DFT results

Task: estimate the LDA result for the wolframite InTaO<sub>4</sub>(001) surface (space group P2/c) (5.2 Å thick film).
Answer: computed energy band gap 2.7 eV

Task: estimate the LDA result for the AgCu<sub>3</sub>In(001) surface (space group P-1) (12.1 Å thick film).
Answer: computed energy band gap 0.0 eV

Task: estimate the HSE06 result for TlSe-type In<sub>0.5</sub>Ga<sub>0.5</sub>Se (space group I4/mcm).
Answer: computed energy band gap 0.0 eV

Task: estimate the HSE06 result for a (110)-oriented slab of ordered SrMg<sub>0.5</sub>Zn<sub>0.5</sub> (approx. thickness 8 Å, In instead of the outermost Mg).
Answer: computed energy band gap 0.0 eV

Task: estimate the LDA result for the W<sub>5</sub>Ir<sub>4</sub>Ni(101) surface (space group P4/mmm) (10.8 Å thick film).
Answer: computed energy band gap 0.0 eV

Task: estimate the PBEsol result for antiperovskite Sr<sub>3</sub>SnO (space group Pm-3m).
Answer: computed energy band gap 0.0 eV

Q: What does MS-B86bl give for the Au<sub>4</sub>InSnSb<sub>2</sub>(100) surface (space group I4/mmm) (5.6 Å thick film)?
A: The computed energy band gap is 0.0 eV.

Q: What does HSE06 give for the ThCrS<sub>3</sub>(001) surface (space group Pnma) (8.8 Å thick film) (remark: not the ground state; doubtful)?
A: The computed energy band gap is 0.6 eV.

Q: What does HSE06 give for Lu<sub>4</sub>CO<sub>3</sub> (space group Pm-3m)?
A: The computed energy band gap is 0.0 eV.

Task: estimate the PBEsol0 result for ordered ZnSe<sub>0.25</sub>S<sub>0.25</sub>Te<sub>0.5</sub> (space group I-4).
Answer: computed energy band gap 3.0 eV

Task: estimate the HSE06 result for the Ca<sub>4</sub>PdAu<sub>2</sub>Ag(11-20) surface (space group R-3m) (5.0 Å thick film).
Answer: computed energy band gap 0.0 eV

Q: What does HSE06 give for the (10-10) surface of MnHfF6 (space group R-3) (6.7 Å film)?
A: The computed energy band gap is 5.8 eV.

Task: estimate the r2SCAN result for ordered Hg<sub>0.2</sub>Zn<sub>0.8</sub>S<sub>0.8</sub>Se<sub>0.2</sub> (space group Imm2).
Answer: computed energy band gap 1.5 eV

Task: estimate the HSE06 result for the VPt(101) surface (space group P4/mmm) (19.8 Å thick film).
Answer: computed energy band gap 0.0 eV

Task: estimate the HSE06 result for a (010)-oriented slab of SrYAuSe<sub>3</sub> (around 8 Å in thickness, indices relative to the ordered structure's axes, outermost Se exchanged for S).
Answer: computed energy band gap 2.9 eV

Task: estimate the HISS result for the YCu<sub>4</sub>Zn<sub>2</sub>(100) surface (space group I4/mmm) (6.4 Å thick film).
Answer: computed energy band gap 0.0 eV

Task: estimate the PBEsol result for the SrCuBi(11-20) surface (space group P6<sub>3</sub>/mmc) (9.2 Å thick film).
Answer: computed energy band gap 0.4 eV

Task: estimate the r2SCAN result for a (001)-oriented slab of AuCuIn (around 14 Å in thickness, indices relative to the ordered structure's axes, outermost In exchanged for Al).
Answer: computed energy band gap 0.0 eV

Task: estimate the r2SCAN result for HfTi<sub>2</sub>Se (space group Cmcm).
Answer: computed energy band gap 0.0 eV

Task: estimate the HSE06 result for the SrMnSb<sub>2</sub>(101) surface (space group P4/nmm) (4.1 Å thick film) (remark: not the ground state).
Answer: computed energy band gap 0.0 eV

Q: What does MN15 give for CaCrF<sub>5</sub> (space group C2/c)?
A: The computed energy band gap is 6.3 eV.

Q: What does PBEsol give for the MoPt<sub>4</sub>(100) surface (space group I4/m) (9.3 Å thick film)?
A: The computed energy band gap is 0.0 eV.

Q: What does HSE12 give for In<sub>3</sub>AlN<sub>3</sub>P (space group P3m1)?
A: The computed energy band gap is 0.0 eV.

Q: What does HSE06 give for the SrRh<sub>2</sub>Bi<sub>2</sub>(100) surface (space group P2<sub>1</sub>/m) (9.6 Å thick film)?
A: The computed energy band gap is 0.0 eV.